Simulation summary

When CuSc5Te8 (F-43m) is calculated with r2SCAN+rVV10, the formation energy is -1.2 eV/atom. We ran r2SCAN+rVV10 on LiCaBi (P-62m) and found that its field gradient Vzz (Li) is -0.025 ×10²¹ V/m², its field gradient's asymmetry (Li) is 0.47, its quadrupole coupling size (Li) is 0.024 MHz, its highest NQR line (Li) is 0.012 MHz, its field gradient Vzz (Ca) is 1.85 ×10²¹ V/m² and its field gradient's asymmetry (Ca) is 0.12. We ran r2SCAN on Ti5Ga2Sn (I4/mcm) and found that its net spin moment (with spin-orbit coupling) is 4.48 μB per formula unit. When Sr2Ca6RhAg (Fm-3m) is calculated with r2SCAN, the unscreened plasma energy of free electrons is 3.21 eV, the lowest plasmon is 4.48 eV, the width of clear window above plasmon is 0.00 eV, the plasmonic quality −ε1/ε2 at 633 nm is 0.80, the sunlight absorbed by an opaque piece is 37 % and the daylight through a 10 nm film is 51 %.